Calculated properties

Crystal & Symmetry & Case & Functional & Remark & Work function [eV] & observed \\
\hline
Cu(100) under 3% of biaxial tension & - & - & RPBE & - & 4.3 & - \\
NiSi & Pnma & (111) surface, outer planes as cut: Ni/Si/Ni/Ni at depths of 0.0/0.2/1.0/1.2 Å, axes: 5.2 × 3.4 × 5.6 Å & r2SCAN+rVV10//rev-vdW-DF2 & not checked against measurements; the surface reconstructs far from this termination & 4.8 & NiSi (Pnma): work function 4.82 eV \\
coherently strained 2 ML Ru overlayer on Ir(111) & - & - & RPBE & the added element's arrangement is assumed & 4.7 & - \\
TaSi2 (tantalum disilicide) & P6422, No. 181 & (10-10)-oriented surface, outer planes as cut: Si/Si2/Ta/Si2 at depths of 0.0/0.7/1.3/2.0 Å & optB88-vdW//rev-vdW-DF2 & not checked against measurements & 4.8 & TaSi2 (P6222): work function 4.71 eV (298 K) \\
Al3Ti & I4/mmm & (213) surface, outer planes as cut: Al/Al/Ti/Al at depths of 0.0/0.4/0.7/1.1 Å, axes: 3.8 × 3.8 × 8.6 Å & r2SCAN+rVV10//rev-vdW-DF2 & not checked against measurements & 4.1 & - \\
VAl3 & I4/mmm & (110) surface, outer planes as cut: AlV/Al2/AlV/Al2 at depths of 0.0/1.3/2.7/4.0 Å, axes: 3.8 × 3.8 × 8.3 Å & RPBE//rev-vdW-DF2 & not checked against measurements & 4.3 & - \\
Cr-substituted Rh(111) with 25% Cr in the first atomic layer & - & - & DFT-PBEsol & the added element's arrangement is assumed & 5.2 & - \\
RhSi (rhodium silicide) & Pnma, No. 62 & (201)-oriented surface, outer planes as cut: RhSi/Rh/Si/Si at depths of 0.0/0.3/0.6/1.0 Å, axes: 5.6 × 3.1 × 6.4 Å & optB88-vdW//rev-vdW-DF2 & not checked against measurements & 4.8 & - \\
Mo3Si & Pm-3n & (110) surface, outer planes as cut: Mo2/Mo2/Mo2/Si2 at depths of 0.0/0.9/1.7/2.6 Å & RPBE//rev-vdW-DF2 & not checked against measurements & 3.7 & - \\
VSi2 (vanadium disilicide) & P6222, No. 180 & (10-11)-oriented surface, outer planes as cut: VSi/Si/Si2/Si at depths of 0.0/0.5/1.1/1.7 Å & optB88-vdW//rev-vdW-DF2 & not checked against measurements & 4.4 & VSi2 (P6222): work function 3.2 eV (298 K) \\
RuSi & Pm-3m & (100) surface, outer planes as cut: Ru/Si/Ru/Si at depths of 0.0/1.5/2.9/4.4 Å & r2SCAN+rVV10//rev-vdW-DF2 & not checked against measurements & 4.3 & - \\
Ru (ruthenium metal) & P63/mmc, No. 194 & (10-12)-oriented surface, unreconstructed stepped surface, (10-11) terraces with closely spaced top two planes, PBEsol minimum-energy edge termination with 7-fold coordinated Ru as its least coordinated atom & LDA on rescaled PBEsol geometries & not checked against measurements & 4.9 & Ru (hcp, P63/mmc): work function 4.8 eV (polycrystal) \\
(211)-oriented Al1 Mo3 surface & Pm-3n, No. 223 & outer planes as cut: Mo2/Al2Mo2/Mo2/Mo2 at depths of 0.0/0.5/1.0/2.0 Å & optB88-vdW//rev-vdW-DF2 & not checked against measurements & 4.5 & - \\
Mo5Si3 (pentamolybdenum trisilicide) & I4/mcm, No. 140 & (100)-oriented surface, outer planes as cut: Mo2/Si2/Mo2/Mo2 at depths of 0.0/0.9/1.4/1.9 Å, axes: 9.7 × 9.7 × 4.9 Å & optB88-vdW//rev-vdW-DF2 & not checked against measurements & 4.2 & - \\
CoSi & P213 & (310) surface, outer planes as cut: Si/Si/Co/Si at depths of 0.0/0.2/0.3/0.6 Å & RPBE//rev-vdW-DF2 & not checked against measurements & 4.7 & CoSi (P213): work function 4.87 eV (polycrystal) \\
bare C54-TiSi2(001) & - & in the lower form that is left once adsorbed atomic Br is removed & r2SCAN+rVV10 & the clean slab may have lower forms; the thin slab distorts; the surface is metastable, as it has a lower form & 4.2 & - \\